First-principles data

With r²SCAN, we obtain for diffusion of the interstitial H along the coincidence interface of Al3Sc(111) with Ti(0001) (matched at 1:4 surface cells, rotated by 0°, Ti strained by -1.6% and -1.6%) (remark: this method missed its lab check; an idealized interface) a defect segregation energy, E_seg, from the Al₃Sc bulk to the boundary (negative for attraction) of -1.48 eV.